Compound	Space group	Case	Functional	Defect formation energy [eV]
LiH3NI	P21	neutral hydrogen vacancy defect (site 1 of 3), 24 atoms per supercell, pure elements as reference	r2SCAN+D3(BJ)	2.55